Simulation summary

We ran PBEsol on the (001) surface of orthorhombic NiGe (space group Pnma) (11.5 Å film) and found that its average nearest-neighbour interatomic distance is 2.332 Å, its film thickness (nucleus to nucleus) is 10.24 Å and its separation of the closest pair of atoms is 2.319 Å. When the (110) facet of CsCl-type HfCo (6.7 Å thick layer) is calculated with PW91 (remark: doubtful), the net magnetic moment μ is 0.00 μB per atom. We ran PBE+D3 on an atomically thin sheet of AgGaBr4 (silver gallium bromide) (space group C2/m, no. 12) (1 layer thick) (remark: doubtful: it includes the strain energy of another functional's geometry) and found that its E_f is -0.72 eV atom⁻¹. We ran r2SCAN+rVV10 on the (110) facet of thortveitite-type magnesium pyroarsenate (5.1 Å thick layer) and found that its conduction band minimum below the vacuum level is 3.98 eV.